First-principles data

MgMnBi (F$\bar{4}$3m, #216)
functional: GGA-PBE
density of states within about 0.2 eV of the Fermi level: 0.671 states/eV per atom
mean Fermi velocity: 3.122 10⁵ m/s
spin polarisation near the Fermi level: -69.78 %
largest spin moment on one atom: 4.136 μB

ThCr2Si2-type ScCo$_2$Si$_2$
functional: GGA-PBEsol
volume: 13.3 Å³/atom

ordered W$_{0.5}$Mo$_{0.5}$SSe (Pm, #6), under biaxial strain of -3% in the (001) plane
functional: SevenNet-l3i5+D3(BJ) (machine-learned potential)
remark: without LO-TO splitting
highest zone-center phonon: 417 cm-1

ordered BaZrS$_{0.5}$Se$_{2.5}$ (Amm2, #38)
functional: SevenNet-l3i5 (machine-learned potential)
formation energy: -1.64 eV/atom

Sr$_2$MgWO$_6$ (I4/m, #87), under biaxial strain of -1% in the (001) plane
functional: GGA-PBE
volume: 12.6 Å³/atom

HgMg3S2Se2 (P3m1)
functional: r²SCAN+D3(BJ)
lowest optical phonon at the zone centre (negative if imaginary): 28.50 cm⁻¹

Ba$_2$Hf$_2$O$_5$S (I4/mmm, #139), -1.5% [110] uniaxial strain
functional: SevenNet-0 (machine-learned potential)
energy relative to the unstrained cell: 2.608 meV/atom
uniaxial stress, positive in tension: -3.453 GPa

Sc4InN5 (C2/m)
functional: GGA-PBEsol
formation energy: -1.62 eV/atom

ordered Sn$_{0.25}$Si$_{0.75}$ (R3m, #160)
functional: SevenNet-0 (machine-learned potential)
lowest optical phonon at the zone centre (negative if imaginary): 93.22 cm⁻¹

In5GaN6 (P3m1)
functional: MACE-MPA-0+D3(BJ) (machine-learned potential)
elastic constant C44: 49.47 GPa
Poisson's ratio (Hill average): 0.311
Vickers hardness (empirical estimate): 8.187 GPa
longitudinal speed of sound in a polycrystal: 5.441 km/s
transverse speed of sound in a polycrystal: 2.851 km/s
elastic Debye temperature: 384.1 K

ordered Sb$_2$Se$_{2.5}$S$_{0.5}$, 2D slab, uniaxial strain of -0.8% in the sheet plane, transverse to the shortest primitive vector
functional: PET-OMat-S (machine-learned potential)
energy relative to the unstrained cell: 0.061 meV/atom
uniaxial stress, positive in tension: -0.086 N/m

Fe$_2$CoCu (Cmmm, #65)
functional: GGA-PBE
magnetic moment: 1.67 μB/atom

ordered Mg$_{0.25}$Cd$_{0.5}$Hg$_{0.25}$Te (Amm2, #38)
functional: GGA-PBE
lowest optical phonon at the zone centre (negative if imaginary): 22.62 cm⁻¹

ordered MoS$_{1.75}$Se$_{0.25}$ (Cm, #8)
functional: PBE+D3(BJ)
formation energy: -0.96 eV/atom

Ge3Sn (P-6m2)
functional: r²SCAN
volume: 25.8 Å³/atom

SiGe (P63/mmc)
functional: GFN1-xTB (tight binding)
density of states at the Fermi level: 0.495 states/eV per atom
mean Fermi velocity: 6.139 10⁵ m/s
energy relative to the Cm structure: 370.0 meV/atom